Calculated properties

ordered Ba0.5Sr0.5F2 in P4/mmm
functional: PBE0
remark: doubtful: it includes the strain energy of another functional's geometry
energy of mixing from BaF2 and SrF2 in the Fm-3m structure: 15.08 meV/atom

ordered Ba0.25Sr0.75F2 in Pm-3m
functional: DFT-LDA
remark: doubtful: it includes the strain energy of another functional's geometry
energy of mixing from BaF2 and SrF2 in the Fm-3m structure: 12.80 meV/atom